First-principles data

Q: What does r²SCAN+rVV10 give for the reaction C4H9S* → C4H9* + S* at a full inhibitor layer of butanethiol (bound by BuSH → C4H9S* + ½ H2; 5.7 per nm²) on pristine Ir(111) (1.59 nm² supercell)?
A: The Bader charge on the reacting Ir atom in the transition state is 0.07 e, the Bader charge on the reacting C atom in the transition state is -0.12 e and the Bader charge on the reacting S atom in the transition state is -0.25 e.